Task: estimate the rev-vdW-DF2 result for a neutral H interstitial in Mg2Ge (P31m) (27-atom cell).
Answer: electronic DOS in a window of about ±0.4 eV centered on the Fermi energy 0.212 states/eV per atom

Task: estimate the HISS result for Cd substituting for Mo (10-fold site) in MoAl4 (Cm) (1 in 6).
Answer: electronic DOS in a window of about ±0.4 eV centered on the Fermi energy 0.201 states/eV per atom

Q: What does BLYP give for a gallium-for-chromium substitution (GaCr) in C15 NbCr2 (#227) (1-in-16 replacement)?
A: The electronic DOS in a window of about ±0.4 eV centered on the Fermi energy is 1.043 states/eV per atom.

Q: What does HSE06 give for P substituting for O (6-fold site) in La2CuO4 (Cmce) (1 in 16)?
A: The electronic DOS in a window of about ±0.4 eV centered on the Fermi energy is 0.113 states/eV per atom.

Task: estimate the PBEsol result for Co2Pt2Ni3 (Cm).
Answer: electronic DOS in a window of about ±0.4 eV centered on the Fermi energy 1.294 states/eV per atom, spin polarization P close to the Fermi level -61.09 % and largest single-site spin moment (m_max) 1.777 Bohr magnetons

Q: What does HSE06 give for Pd2CuAl (#139)?
A: The electronic DOS in a window of about ±0.4 eV centered on the Fermi energy is 0.199 states/eV per atom.

Q: What does PBEsol give for a lead-for-indium substitution (PbIn) (4-fold site) in In2Ga2N3As (#160) (1-in-8 replacement)?
A: The electronic DOS in a window of about ±0.4 eV centered on the Fermi energy is 0.126 states/eV per atom.

Q: What does HISS give for La5Ag3 (#123)?
A: The electronic DOS in a window of about ±0.4 eV centered on the Fermi energy is 1.000 states/eV per atom.

Q: What does r²SCAN give for a neutral Pd-on-Cu antisite in RhPdCuAl (F-43m) (32-atom cell)?
A: The electronic DOS in a window of about ±0.4 eV centered on the Fermi energy is 0.432 states/eV per atom.

Task: estimate the PBEsol result for a neutral iron-site vacancy (VFe) (site 1 of 6) in MnFe9CoPt (#99) (24-atom host supercell).
Answer: electronic DOS in a window of about ±0.4 eV centered on the Fermi energy 1.048 states/eV per atom, spin polarization P close to the Fermi level 7.35 %, total magnetic moment per cell 46.06 Bohr magnetons and largest single-site spin moment (m_max) 2.670 Bohr magnetons

Task: estimate the r²SCAN result for NiPd7Al8 (#146).
Answer: electronic DOS in a window of about ±0.4 eV centered on the Fermi energy 0.286 states/eV per atom and ΔH_mix relative to PdAl (P213) and NiAl (P213) 11.68 meV atom⁻¹

Task: estimate the r²SCAN result for a neutral phosphorus-on-nickel antisite defect (PNi) in YNiP (#194) (36-atom host supercell).
Answer: electronic DOS in a window of about ±0.4 eV centered on the Fermi energy 0.467 states/eV per atom

Task: estimate the revTPSS result for Cr3Ir (Pm-3n).
Answer: electronic DOS in a window of about ±0.4 eV centered on the Fermi energy 1.377 states/eV per atom

Q: What does MGGAC give for Y5TeSe5 (#2)?
A: The electronic DOS in a window of about ±0.4 eV centered on the Fermi energy is 0.337 states/eV per atom.

Task: estimate the WC result for Ti6PdAu (Pm-3).
Answer: electronic DOS in a window of about ±0.4 eV centered on the Fermi energy 1.250 states/eV per atom

Q: What does r²SCAN give for Y3Sc3P2As3Sb (#8)?
A: The electronic DOS in a window of about ±0.4 eV centered on the Fermi energy is 0.114 states/eV per atom, the G_H is 54.66 GPa, the Young's modulus (Voigt–Reuss–Hill average) is 134.6 GPa, the ΔH_mix relative to Sc6P2As3Sb (C2/m) and Y6P2As3Sb (C2/m) is 29.19 meV atom⁻¹, the Poisson's ratio (Voigt–Reuss–Hill average) is 0.231 and the longitudinal sound velocity v_l (polycrystalline) is 5.649 km/s.

Q: What does PBEsol give for Y3Ag3Al7Ge (#2) (middle dopant pair)?
A: The electronic DOS in a window of about ±0.4 eV centered on the Fermi energy is 0.399 states/eV per atom and the binding energy E_b of the defect pair (negative for attraction) is -0.042 eV.

Q: What does PBEsol give for a neutral Hf-on-Cu antisite (13-fold site) in HfTi3Cu2 (P4mm) (24-atom cell)?
A: The electronic DOS in a window of about ±0.4 eV centered on the Fermi energy is 0.916 states/eV per atom.

Task: estimate the HSE06 result for S substituting for P (site 1 of 2) in LiUFe4P4 (Cmmm) (8.33% S).
Answer: electronic DOS in a window of about ±0.4 eV centered on the Fermi energy 0.369 states/eV per atom

Task: estimate the HSE06 result for a neutral platinum-site vacancy (VPt) (next to 2 Al and 10 Pt) in Pt5Al (#189) (36-atom host supercell).
Answer: electronic DOS in a window of about ±0.4 eV centered on the Fermi energy 0.680 states/eV per atom

Task: estimate the r2SCAN+D3(BJ) result for Ru3Ir2Cu2Al3 (#2).
Answer: electronic DOS in a window of about ±0.4 eV centered on the Fermi energy 0.848 states/eV per atom

Q: What does r²SCAN give for GdNiAl (#189)?
A: The electronic DOS in a window of about ±0.4 eV centered on the Fermi energy is 0.673 states/eV per atom, the spin polarization P close to the Fermi level is 3.53 % and the largest single-site spin moment (m_max) is 6.891 Bohr magnetons.

Q: What does PBEsol give for a neutral rhodium-site vacancy (VRh) (site 3 of 3) in Rh5Ni2 (#139) (35-atom host supercell)?
A: The electronic DOS in a window of about ±0.4 eV centered on the Fermi energy is 1.552 states/eV per atom, the spin polarization P close to the Fermi level is -11.60 % and the largest single-site spin moment (m_max) is 0.519 Bohr magnetons.

Task: estimate the PBEsol result for Cd substituting for Mn (site 3 of 4) in Mn (I-43m) (1 in 29) (remark: doubtful).
Answer: electronic DOS in a window of about ±0.4 eV centered on the Fermi energy 1.242 states/eV per atom and spin polarization P close to the Fermi level 4.36 %